Calculated properties

Q: What does GGA-PBEsol give for the (101) In₄CuAu surface (No. 123) (14.8-Å-thick slab)?
A: The surface energy σ is 0.75 J/m².

Task: estimate the r²SCAN result for the neutral Pd(Co) defect (next to 1 Pd and 6 Te) in NiPdCo₂Te₆ (No. 146) (30-atom supercell, referenced to the pure elements) (remark: doubtful: it relaxed to a cell whose proportions differ from the given one's by over 8%).
Answer: E_f -0.65 eV

Task: estimate the r²SCAN result for the (110) surface of ZnAl3 (P4/mmm) (4.0 Å film).
Answer: average nearest-neighbor distance ⟨dNN⟩ 2.738 Å, slab thickness between the outermost nuclei 2.102 Å and closest atom–atom distance 2.690 Å

Task: estimate the r2SCAN+SOC result for In₅Cu₂Sr (No. 12).
Answer: formation energy per atom -0.26 eV per atom

Task: estimate the HSE result for the (110) surface of Ba2PN3 (Cmcm) (10.9 Å film).
Answer: E_vac − E_VBM 2.78 eV

Task: estimate the r²SCAN result for TmRbO₂ (No. 166).
Answer: largest local magnetic moment (spin contribution) 1.927 μ_B

Q: What does PBEsol+DMFT give for the neutral V(O) defect (site 2 of 2) in HCrO₂ (No. 9) (32-atom simulation cell)?
A: The max. long-lived d moment (PM state) is 3.743 μ_B and the max. instantaneous d moment is 3.830 μ_B.

Q: What does PET-OMat-S (machine-learned potential) give for AlGa₃P₂Sb₂ (No. 6)?
A: The volume per atom is 25.1 Å³ per atom.

Q: What does HSE give for the Zr(Hf) defect in HfYGe (No. 129) (1 in every 8 substituted)?
A: The substitution energy E_sub is -0.22 eV.

Q: What does r2SCAN+rVV10 give for the (110) ZnTi₈Sb₂ surface (No. 12) (7.8-Å-thick slab)?
A: The surface energy σ is 1.97 J/m².

Task: estimate the GGA-PBEsol result for the neutral V(Al) defect in AlPt₅ (No. 189) (36-site supercell, μ_Al at the Al-rich limit).
Answer: E_f 3.98 eV

Task: estimate the GGA-PBEsol result for AlGa₂Ca (No. 62).
Answer: N(E) within ~0.4 eV of EF 0.317 states/eV per atom